Task: estimate the RPBE-D3//r2SCAN+rVV10 result for AsH3 on clean α-Al2O3(0001) (molecular adsorption, coverage 0.73 nm⁻²) (remark: not checked against measurements).
Answer: adsorption energy (negative if bound) -0.72 eV

Task: estimate the rev-vdW-DF2//r2SCAN+rVV10 result for SiH4 adsorbate on clean α-quartz SiO2(0001), siloxane-terminated (molecular adsorption, coverage 0.70 nm⁻²) (remark: not checked against measurements).
Answer: adsorption energy (negative if bound) -0.17 eV